First-principles data

Task: estimate the r2SCAN result for the amorphous HfO2–largely disordered W3La interface (remark: a learned potential made the glass).
Answer: vacuum work function of the separated metal slab 2.777 eV and ideal work of separation with unrelaxed surfaces 3.368 J/m²

Task: estimate the r2SCAN result for the amorphous HfO2–crystalline W3TiN4 interface, with 7 O/nm² at the interface (remark: a learned potential made the glass).
Answer: vacuum work function of the separated metal slab 6.422 eV

Q: What does r2SCAN give for the amorphous HfO2–HfMn interface (remark: a learned potential made the glass)?
A: The vacuum work function of the separated metal slab is 3.481 eV and the ideal work of separation with unrelaxed surfaces is 3.630 J/m².

Q: What does r2SCAN give for the amorphous Al2O3–crystalline Ni3Ta interface, with 7 O/nm² at the interface (remark: a learned potential made the glass)?
A: The vacuum work function of the separated metal slab is 5.140 eV and the ideal work of separation with unrelaxed surfaces is 2.822 J/m².

Q: What does r2SCAN give for the amorphous ZrO2–crystalline Hf3ZrN4 interface, with 7 O/nm² at the interface (remark: a learned potential made the glass)?
A: The vacuum work function of the separated metal slab is 5.524 eV.

Task: estimate the r2SCAN result for the amorphous HfSiO4–Ga3Ir interface (remark: a learned potential made the glass).
Answer: vacuum work function of the separated metal slab 4.164 eV and ideal work of separation with unrelaxed surfaces 0.547 J/m²

Task: estimate the r2SCAN result for crystalline TiC on amorphous HfO2 (remark: a learned potential made the glass).
Answer: vacuum work function of the separated metal slab 4.411 eV and ideal work of separation with unrelaxed surfaces 1.557 J/m²

Q: What does r2SCAN give for the amorphous HfSiO4–crystalline Hf3NbN4 interface (remark: a learned potential made the glass)?
A: The vacuum work function of the separated metal slab is 4.587 eV and the ideal work of separation with unrelaxed surfaces is 0.865 J/m².

Q: What does r2SCAN give for the amorphous Al2O3–Cr3Ir interface (remark: a learned potential made the glass)?
A: The vacuum work function of the separated metal slab is 4.293 eV and the ideal work of separation with unrelaxed surfaces is 2.378 J/m².

Task: estimate the r2SCAN result for the amorphous ZrO2–crystalline Hf3Nb interface, with 4.5 O/nm² at the interface (remark: a learned potential made the glass).
Answer: vacuum work function of the separated metal slab 3.885 eV and ideal work of separation with unrelaxed surfaces 3.566 J/m²

Task: estimate the r2SCAN result for the amorphous Al2O3–largely disordered IrTi interface, with 4.5 O/nm² at the interface (remark: a learned potential made the glass).
Answer: vacuum work function of the separated metal slab 4.142 eV

Q: What does r2SCAN give for the amorphous ZrO2–Ru3Mg interface (remark: a learned potential made the glass)?
A: The vacuum work function of the separated metal slab is 3.575 eV and the ideal work of separation with unrelaxed surfaces is 2.692 J/m².